DFT results

Zn4Rh8CdMgSi2 [I4/mmm] was studied in optPBE-vdW, where its E_form equals -0.50 eV atom⁻¹.
Within WC, MgCa2Te3 [Immm] is found to have an E_form of -1.37 eV atom⁻¹.